* B1 HoN: DFT-LDA mean carrier speed at the Fermi energy 0.261 10⁵ m/s, maximum spin magnetic moment on a single atom 3.862 μ_B; vs expt.: ordered moment 8.9 μB (rock salt, for Ho)